Simulation summary

r2SCAN run on orthorhombic ordered Ge₀.₅Si₀.₅O₂ (010) surface (Cmmm, #65), 6.1 Å thick layer finished: ionization potential = 8.33 eV
r2SCAN run on InAlPSb (Cc), (010) surface, 4.2 Å film finished: ionization potential = 5.58 eV
HSEsol run on cubic Fr₂Se (110) surface (Fm3̄m, #225), 6.0 Å thick layer finished: ionization potential = 3.32 eV
r2SCAN+D3(BJ) run on monoclinic ZnGePAs (010) surface (Cc, #9), 3.9 Å thick layer finished: ionization potential = 5.68 eV
LDA run on Ag2SnSSe2 (Cmc21), (010) surface, 10.9 Å film finished: ionization potential = 5.67 eV
PBEsol run on trigonal RbPtO₆I (112̄0) surface (P312, #149), 7.8 Å thick layer finished: ionization potential = 6.10 eV
LDA run on trigonal TlCdSbBr₆ (112̄0) surface (P312, #149), 14.3 Å thick layer finished: ionization potential = 6.76 eV
PBEsol run on tetragonal Cs₂SnCl₂At₂ (100) surface (I4/mmm, #139), 13.9 Å thick layer finished: ionization potential = 4.61 eV
PBEsol run on orthorhombic MgPb₄S₄Se (100) surface (Imm2, #44), 4.1 Å thick layer finished: ionization potential = 4.78 eV
r2SCAN+D3(BJ) run on AlPSe3 (R3), sheet, 4 layers (remark: doubtful) finished: ionization potential = 3.79 eV
HSE06 run on rhombohedral barium metastannate (BaSnO₃) (R3̄, #148), (112̄0) face, 8.5 Å thick layer finished: ionization potential = 6.39 eV [experiment: BaSnO3 (Pm-3m): ionisation energy = 7.01 eV]
PBEsol run on ordered HfS₀.₅Se₁.₅, two-dimensional crystal finished: ionization potential = 5.55 eV
HSEsol+SOC run on tetragonal Rb₂TeCl₂Br₄ (101) surface (I4/m, #87), 6.1 Å thick layer finished: ionization potential = 6.62 eV
HSE06 run on SrMnZrN3 (P21/m), (110) surface, 9.0 Å film (remark: doubtful) finished: ionization potential = 3.24 eV
r2SCAN+rVV10 run on orthorhombic lead hexafluorozirconate (PbZrF₆) (Cmme, #67), (110) face, 6.2 Å thick layer finished: ionization potential = 8.55 eV
HSE06 run on SrGe₂I₆, neutral Ge on the I site (next to 1 Ge and 2 Sr) in a sheet, simulation box of 27 atoms (remark: doubtful) finished: ionization potential = 5.81 eV
PBEsol+D3(BJ) run on rhombohedral Cs₄BeP₂ (112̄0) surface (R3̄m, #166), 14.9 Å thick layer finished: ionization potential = 2.24 eV
r2SCAN+D3(BJ) run on monoclinic ZrSnS₄ (C2/c, #15), two-dimensional crystal, 1 monolayer finished: ionization potential = 7.05 eV
HSE12s run on orthorhombic CoAl₂TeO₈ (100) surface (Cmmm, #65), 9.2 Å thick layer (remark: doubtful) finished: ionization potential = 7.22 eV
LDA run on Sn5STe4 (R-3m), (11-20) surface, 8.8 Å film finished: ionization potential = 4.79 eV
r2SCAN+D3(BJ) run on orthorhombic ordered Rb₀.₅Na₂.₅As (010) surface (Immm, #71), 4.5 Å thick layer finished: ionization potential = 2.69 eV
MS-PBEl run on orthorhombic BaCaHgBi₂ (110) surface (Cmc2₁, #36), 9.4 Å thick layer finished: ionization potential = 3.92 eV
HSE06 run on ordered Mg₀.₅Zn₀.₅Te, film with its surfaces parallel to the (110) planes, film thickness ~11 Å finished: ionization potential = 6.02 eV
HSE06 run on Cu2SnBr6, neutral Sn-on-Cu antisite in a sheet, 36-atom cell finished: ionization potential = 5.43 eV
TASK run on monoclinic Ga₂AlP₂Sb (010) surface (Cm, #8), 4.0 Å thick layer finished: ionization potential = 5.67 eV
mBEEF run on monoclinic SnTaNbO₆ (010) surface (Cm, #8), 7.7 Å thick layer finished: ionization potential = 6.64 eV
HSE06 run on orthorhombic SrAu₂SnS₄ (100) surface (I222, #23), 6.5 Å thick layer finished: ionization potential = 6.57 eV
HISS run on cubic Fr₂RbLuF₆ (110) surface (Fm3̄m, #225), 6.8 Å thick layer finished: ionization potential = 8.93 eV
r2SCAN run on monoclinic InSnI₃ (110) surface (C2/m, #12), 17.2 Å thick layer finished: ionization potential = 5.59 eV
GAM run on monoclinic ordered Cs₀.₂K₀.₈H (110) surface (C2/m, #12), 11.5 Å thick layer finished: ionization potential = 3.32 eV
r2SCAN+rVV10 run on orthorhombic discandium trisulfide (Sc₂S₃) (Fddd, #70), (100) face, 3.7 Å thick layer finished: ionization potential = 6.18 eV
r2SCAN run on KRhSe2 (R-3m), (11-20) surface, 9.6 Å film finished: ionization potential = 3.74 eV